Simulation summary

DFT (PBEsol) run on Hf5Zr2N2 (C2/m), (010) surface, 6.6 Å film finished: work function = 3.6 eV
MS-B86bl run on NiHfAs2, (100) surface slab, roughly 10 angstroms thick, using the ordered phase's crystallographic axes finished: work function = 4.3 eV
DFT-LDA run on Ni3Cu7 (010) (C2/m, No. 12), thickness t = 5.3 Å finished: work function = 5.2 eV
DFT (PBEsol) run on Au3Ag2In (P-6m2), (11-20) surface, 5.9 Å film (remark: doubtful: the cells may differ in a second way, such as a distortion that only some of them made, so their differences needn't come from the stated change) finished: work function = 4.6 eV
EV93 run on ZrTi2Nb6 (110) (C2/m, No. 12), thickness t = 8.3 Å finished: work function = 3.3 eV
DFT (PBEsol) run on Y2CuAs2, (11-20) film, about 8 Å thick (on the ordered crystal's own axes) finished: work function = 3.7 eV
hybrid DFT (HSE06) run on Ag5Ga4 (110) (I4/mmm, No. 139), thickness t = 14.0 Å (remark: doubtful: the cells may differ in a second way, such as a distortion that only some of them made, so their differences needn't come from the stated change) finished: work function = 4.3 eV
mBEEF run on InSbTe4 (010) (C2/m, No. 12), thickness t = 8.6 Å finished: work function = 5.2 eV
HSEsol run on ruthenium monoboride, (10-10) surface slab, thickness ≈ 12 Å, P substituted for the outermost B finished: work function = 5.3 eV
DFT (PBEsol) run on SrIrIn2, (001) surface slab, thickness ≈ 8 Å, Cd substituted for the outermost In finished: work function = 3.7 eV
DFT (r2SCAN) run on Pd6Cu2Ge (10-10) (P-62m, No. 189), thickness t = 12.5 Å finished: work function = 4.7 eV
hybrid DFT (HSE06) run on MgZr3Pt2PdIn2 (010) (Amm2, No. 38), thickness t = 19.6 Å finished: work function = 4.1 eV
DFT (r2SCAN) run on Pt4Au (110) (I4/m, No. 87), thickness t = 13.3 Å finished: work function = 5.3 eV
hybrid DFT (HSE06) run on Ti3Cu (P4/mmm), (110) surface, 8.1 Å film finished: work function = 4.1 eV
DFT (PBEsol) run on RhPd4Ni4, (100) film, about 8 Å thick (on the ordered crystal's own axes), with Co for the outermost Ni finished: work function = 4.6 eV
DFT (r2SCAN) run on Sc3PdO, (100) surface slab, film thickness ~9 Å, plane indexed on the ordered lattice, Lu replacing the outermost Sc atoms finished: work function = 2.7 eV
DFT (PBEsol) run on CaSc2Zn9 (100) (C2/m, No. 12), thickness t = 8.5 Å finished: work function = 4.0 eV
DFT (r2SCAN) run on Ni5GeAs2, (001) surface slab, film thickness ~11 Å, plane indexed on the ordered lattice, Bi replacing the outermost As atoms finished: work function = 4.1 eV
DFT (PBEsol) run on ScNiAl2 (Cmcm), (001) surface, 10.0 Å film finished: work function = 4.0 eV
DFT (r2SCAN) run on WCo (R-3m), (11-20) surface, 4.0 Å film finished: work function = 4.1 eV
hybrid DFT (HSE06) run on MgPtIn (100) (I4mm, No. 107), thickness t = 13.9 Å finished: work function = 3.9 eV
rev-vdW-DF2 run on MoReS4 (Pc, No. 7), 2D sheet, thickness of 2 layers finished: work function = 4.6 eV
hybrid DFT (HSE06) run on TiTaMo4 (100) (Cmmm, No. 65), thickness t = 6.7 Å finished: work function = 4.7 eV
DFT (PBEsol) run on BaYZn2Ge2 (11-20) (P-3m1, No. 164), thickness t = 4.2 Å finished: work function = 3.4 eV